{"compound": "low quartz (O2Si)", "system": "substitutional aluminum on the silicon site paired with substitutional arsenic on the silicon site, charge -1, spin 1/2, about C1 symmetry, nucleus: O with 1 Si at 1.61 Å and 1 As at 1.85 Å, 1.85 Å from the atom with the most spin", "method": "PBEsol on HSE06 geometries", "remark": "this charge is never the stable one", "a_iso(¹⁷O) [MHz]": -125, "¹⁷O axial hyperfine parameter b with A∥ = a + 2b [MHz]": -34.5, "¹⁷O quadrupolar coupling constant C_Q [MHz]": -5.21, "Voronoi spin population of the atom [electrons]": 0.213}
{"compound": "monoclinic HfO2", "space_group": "P21/c", "system": "N on O's site next to N on O's site, charge -1, spin 1/2, on the O site with 4 Hf at a mean 2.20 Å and the O site with 4 Hf at a mean 2.20 Å, about Ci symmetry, nucleus: O with 3 Hf at 2.04 to 2.12 Å, 4.29 Å from the atom with the most spin, mean of 2 alike", "method": "HSE06", "remark": "this charge is never the stable one", "a_iso(¹⁷O) [MHz]": -2.05, "¹⁷O axial hyperfine parameter b with A∥ = a + 2b [MHz]": -0.76, "¹⁷O quadrupolar coupling constant C_Q [MHz]": -0.82, "asymmetry parameter η": 0.88, "Voronoi spin population of the atom [electrons]": 0.004, "PAW-sphere p spin population of the atom [electrons]": 0.003}